Task: estimate the DFT-PBEsol result for Co5 Ga2 Mn1(100) [I4/mmm] (10.0 Å slab).
Answer: γ_surf 2.04 J/m²

Q: What does DFT-HSE06 give for scheelite lutetium orthovanadate(101) (13.5 Å slab)?
A: The γ_surf is 0.94 J/m².

Q: What does WC give for Ru2 Sc1 Zr1(110) [Fm-3m] (6.8 Å slab) (remark: doubtful: it includes the strain energy of another functional's geometry)?
A: The γ_surf is 2.40 J/m².

Q: What does PET-OMat-S (machine-learned potential) give for the (110) surface of Hf2Au3 [I4/mmm] (4.9 Å film)?
A: The γ_surf is 1.20 J/m².

Task: estimate the DFT-r2SCAN result for the (10-11) surface of hcp Ag [P63/mmc] (6.6 Å film).
Answer: γ_surf 0.98 J/m²
As measured, Ag (Fm-3m) has a mean surface energy of 1.13 J/m² (solid-vapor interface).

Q: What does DFT-r2SCAN give for Au1 Ba1 Mg2 Si1(100) [I4mm] (6.8 Å slab)?
A: The γ_surf is 0.95 J/m².

Q: What does r2SCAN+rVV10 give for the (100) surface of Nb6WPd [I4/mmm] (11.4 Å film)?
A: The γ_surf is 2.70 J/m².

Task: estimate the r2SCAN+SOC result for Ge1 Pt1 Rh1(110) [F-43m] (6.1 Å slab).
Answer: γ_surf 1.72 J/m²